First-principles data

The reaction [C6H6N]* + TaCl5 → Cl* + [C6H6N]TaCl4 at a full inhibitor layer of aniline (bound by aniline → C6H6N* + ½ H2; 5.4 per nm²), less one molecule per cell, on bare Cu(111) (1.48 nm² cell, gas at 10 Pa) was studied in transition-state theory on r2SCAN+rVV10 (remark: not checked against measurements; a higher saddle may lie on the way; a lower path may exist; an unconfirmed saddle; with estimated vibrations), where its k_B T² d ln k/dT for the reaction from the adsorbed state at 400 °C equals 2.14 eV, its log10 of the prefactor of the reaction from the adsorbed state in s⁻¹ at 400 °C equals 12.8, its log10 k_fwd (k_fwd in s⁻¹, adsorbed reactant) at 400 °C equals -3.2 and its log10 of the reactive sticking coefficient at 400 °C equals -17.5. Within harmonic transition-state theory on optB88-vdW//rev-vdW-DF2, bond cleavage in Ta(NH)Cl₅* yielding Ta(NH)Cl₄* + Cl* on ε-TaN(101̄1) terminated by N atoms (remark: the same calculation in rev-vdW-DF2 missed its lab check on barriers) is found to have a log10 of the forward rate constant in s⁻¹ at 200 °C of 12.1, a log10 of the forward rate constant in s⁻¹ at 300 °C of 12.2 and a log10 of the forward rate constant in s⁻¹ at 400 °C of 12.2. Within optB88-vdW//rev-vdW-DF2, the reaction SiF* + H* → HF* + Si* on Rh(111) (remark: not checked against measurements) is found to have a ΔE of reaction with adsorbates at infinite separation of 1.96 eV. Silicon-on-lutetium-site plus lutetium monovacancy pair in LuSi (space group #63) was studied in r²SCAN (remark: this method missed its lab check on diffusion in compounds; its lowest form is 2 × Lu vacancy plus Si interstitial), where its effective formation energy at 300 °C and exact stoichiometry equals 4.76 eV. one added water molecule (whole or as two hydroxyls) in amorphous Ga-Zn oxide (Ga:Zn = 1:2) (at a site beside a void where it rests at charge 0 as two hydroxyls, with O bonded to Ga at 1.92 Å, Zn at 2.13 Å, Zn at 2.16 Å, and O bonded to Ga at 1.86 Å, Zn at 2.16 Å, Fermi level at the conduction band minimum, against water vapour) was studied in HISS (remark: a learned potential made the glass; not checked against measurements, and a related check on crystals missed; without dispersion; one site in one model), where its formation energy of the defect in the 0 charge state equals -0.78 eV. Within r²SCAN, an O atom (bonded to 2 In and 1 Ga; 2.73 Å from the defect) at an O vacancy holding two H (charge 0; as two H on metals; the missing O was bonded to 1 In, 1 Ga and 1 Zn; nearest metals Ga at 2.0 Å, Zn at 2.2 Å, In at 2.2 Å, Ga at 3.0 Å and Zn at 3.7 Å) in low-density a-InGaZnO₄ (ρ = 4.75 g/cm³) (remark: such values missed their lab check; a learned potential made the glass; the sign means little, as η is near 1) is found to have a ¹⁷O quadrupole coupling constant (C_Q) of -5.36 MHz and an EFG asymmetry parameter η of 0.96. Within r²SCAN, the C11b-MoSi₂(110)/O (7.1 nm⁻²)/C11b-MoSi₂(110) stack (written bottom/top, parallel close-packed rows) (remark: an idealized interface; a lower structure may exist) is found to have an electrons lost per unit area by the O (Bader analysis, negative if gained) of -12.0 e/nm². a free pair of neutral hafnium and bismuth atoms (pair energy minus the sum of the isolated-atom energies, lowest state found) was studied in scalar-relativistic Hartree-Fock (remark: not checked against measurements; lacks spin-orbit coupling, which matters here), where its potential energy of interaction with the atoms 2 Å apart equals 6.963 eV, its potential energy of interaction with the atoms 2.2 Å apart equals 2.717 eV and its potential energy of interaction with the atoms 2.4 Å apart equals 1.002 eV. Pd_{Si}-Hᵢ in Si (spin state with total moment 1 μB for defect charge 0 and 0 μB for defect charge -1) was studied in HSE06 (remark: the spin is unsure; other motions may carry the capture; one vibration describes it poorly; such barriers missed their lab check, and real ones can be far lower), where its ΔE_b for h⁺ capture (Marcus), initial charge state -1 equals 0.50 eV. Within PBEsol, Al2CuMg (space group Cmcm) (remark: not checked against measurements) is found to have a G/A (ballistic) across (001) of 0.679 ×10¹⁵ S/m², a G/A (ballistic) across (100) of 0.629 ×10¹⁵ S/m², a G/A (ballistic) across (010) of 0.497 ×10¹⁵ S/m², a G/A (ballistic) across (110) of 0.627 ×10¹⁵ S/m², a G/A (ballistic) across (101) of 0.679 ×10¹⁵ S/m² and a G/A (ballistic) across (011) of 0.650 ×10¹⁵ S/m². Within transition-state theory on optB88-vdW//r2SCAN+rVV10, (cyclopentadienyl)trimethoxohafnium adsorbed on pristine W(110) (slab cell with a surface area of 1.13 nm²) (remark: not checked against measurements) is found to have an Arrhenius activation energy of molecular desorption at 250 °C of 3.29 eV, a log10 of the molecular desorption rate constant in s⁻¹ at 150 °C of -16.0, a log10 of the molecular desorption rate constant in s⁻¹ at 250 °C of -8.5, a log10 of the molecular desorption rate constant in s⁻¹ at 350 °C of -3.5 and a log10 of the molecular desorption rate constant in s⁻¹ at 450 °C of 0.2. CF₃CH₂OH adsorbed on α-cristobalite SiO₂(101) with 4.9 × 10¹⁴ single silanols per cm² (associative (non-dissociative) adsorption at 0.61 nm⁻²) was studied in RPBE-D3//r2SCAN+rVV10 (remark: the same calculation in r2SCAN+rVV10 missed its lab check), where its E_ads (negative for stable adsorption) equals -0.57 eV.